First-principles data

According to DFT (r2SCAN), ordered Y₂Al₀.₅Ga₀.₅Sn₂ (Pmmn) (2:2 superlattice) has an average distance between Al and its 8 nearest neighbours of 3.059 Å.

At the DFT (r2SCAN) level, Mg4Y6AlZn (P2/c) (2 + 2 superlattice) shows an average distance between Al and its 8 nearest neighbours of 3.219 Å and an average distance between Zn and its 8 nearest neighbours of 3.199 Å.